DFT results

Task: estimate the DFT-PBEsol result for a substitutional Sb impurity at the Ti site in AlTi3C [C2/m] (substituted fraction x = 1/21).
Answer: average DOS within approximately ±0.4 eV of the Fermi level 0.710 states/eV per atom

Task: estimate the HSE12 result for SrLaCu2Sb2 [P-3m1].
Answer: average DOS within approximately ±0.4 eV of the Fermi level 0.295 states/eV per atom

Task: estimate the DFT (r2SCAN) result for Au18Pt2Pd13 [P1] (near configuration).
Answer: average DOS within approximately ±0.4 eV of the Fermi level 0.680 states/eV per atom

Q: What does hybrid DFT (HSE06) give for Ca8As5P [I-4]?
A: The average DOS within approximately ±0.4 eV of the Fermi level is 0.552 states/eV per atom.

Q: What does DFT-PBEsol give for a substitutional Zn impurity at the In site (site 1 of 3) in BiInAu [P3m1] (substituted fraction x = 1/12)?
A: The average DOS within approximately ±0.4 eV of the Fermi level is 0.387 states/eV per atom.

Task: estimate the DFT-PBEsol result for a substitutional Sn impurity at the Al site (site 2 of 2) in D022 niobium trialuminide (substituted fraction x = 1/27).
Answer: average DOS within approximately ±0.4 eV of the Fermi level 0.183 states/eV per atom

Q: What does DFT (LDA) give for BiY2O2 [I4/mmm]?
A: The average DOS within approximately ±0.4 eV of the Fermi level is 0.122 states/eV per atom.

Q: What does DFT-PBEsol give for Hf2Zr2MoC5 [R3m]?
A: The average DOS within approximately ±0.4 eV of the Fermi level is 0.243 states/eV per atom.